{"formula": "infinite-layer SrCuO2", "sg": "P4/mmm", "case": "+1.5% uniaxial strain along [100]", "xc": "r2SCAN", "V/N [Å³ per atom]": 13.2}
{"formula": "PbPtCd₂Sr", "sg": "I4mm", "xc": "HSE06", "calculated VBM–CBM gap [eV]": 0.00}